| crystal | symmetry | measured | theory | formation energy per atom [eV/atom] |
|---|---|---|---|---|
| Ba2PtSi3 | Fmmm | - | DFT (r2SCAN) | -0.8 |
| Br<sub>2</sub>Se<sub>2</sub>V | P-1, triclinic | - | r²SCAN+rVV10 | -0.7 |
| barium zinc oxysulfide | Cmcm, orthorhombic | - | DFT (r2SCAN) | -2.1 |
| BRh<sub>6</sub>Sn<sub>4</sub> | P6<sub>3</sub>/mmc, hexagonal | - | DFT (r2SCAN) | -0.5 |
| In<sub>6</sub>IrO<sub>12</sub> | R-3, rhombohedral | - | DFT (r2SCAN) | -1.6 |
| FeSb2Se4 | C2/m | - | r²SCAN+rVV10 | -0.3 |
| diaspore (AlO(OH)) | Pnma | formation enthalpy = -2000 kJ/mol for Al2O3(H2O) (diaspore, 298 K) | r²SCAN+rVV10 | -2.5 |
| CuSb<sub>3</sub>Sn<sub>2</sub> | R3m, rhombohedral | - | r²SCAN+rVV10 | 0.1 |